{"compound": "CdAl₂SiAs₄", "space_group": "I4̄2m", "method": "HSE06 with spin-orbit coupling", "theoretical bandgap [eV]": 2.0}
{"compound": "K₂RhInH₆", "space_group": "R3̄m", "method": "a calculation of effective masses (r2SCAN on HSE06's structure, without spin-orbit coupling)", "average hole effective mass [m0]": 0.23, "electron DOS mass [m0]": 1.61, "minimum directional electron effective mass [m0]": 0.52, "electron effective mass in the heaviest direction [m0]": 0.93, "energy separation to the next conduction band at the CBM [eV]": 0.30, "hole density-of-states effective mass [m0]": 0.59}